{"formula": "Mn1 Ni2", "sg": "Immm, orthorhombic", "xc": "r²SCAN", "crystallographic density D_x [g/cm^3]": 8.39, "ΔE vs. competing phases [meV atom⁻¹]": 106, "E_coh per atom [eV atom⁻¹]": 4.29, "density of states at the Fermi level [per eV per atom]": 0.89}
{"formula": "Al2 Mn1", "sg": "I4/mmm, tetragonal", "xc": "r²SCAN, from the optical spectrum", "ħω_p (Drude) [eV]": 4.65}
{"formula": "BaCu2Sn2", "sg": "C2/m", "xc": "r²SCAN+rVV10", "formation energy per atom [eV atom⁻¹]": -0.40}
{"formula": "Be2 Cu1 Ga1 Te4", "sg": "I-42m, tetragonal", "xc": "r²SCAN+rVV10", "average volume per atom [A^3/atom]": 24.6}
{"formula": "wurtzite zinc telluride", "xc": "strained cells' stresses (r²SCAN)", "input longitudinal modulus for the AMSET calculation [GPa]": 82}
{"formula": "ordered HgTe0.2S0.8", "sg": "P3m1, trigonal", "xc": "r²SCAN+rVV10", "net magnetic moment μ [μB per atom]": 0.00}
{"formula": "H-type lanthanum disilicate", "xc": "HSE", "computed VBM–CBM gap [eV]": 6.84}
{"formula": "Ge1 H1 La1 Zn1", "sg": "P3m1, trigonal", "xc": "HSE", "N_v*K* (electrons, HSE06)": 2.2, "HSE06 electron effective mass along the lightest direction [m₀]": 0.12, "largest principal electron effective mass (HSE06) [m₀]": 0.58, "smallest HSE06 direct gap between the first and second conduction bands near the band edge [eV]": 1.3, "assured Fermi surface complexity factor for electrons from HSE06": 2.2, "assured DOS mass m_d* for electrons from HSE06 [m₀]": 0.43}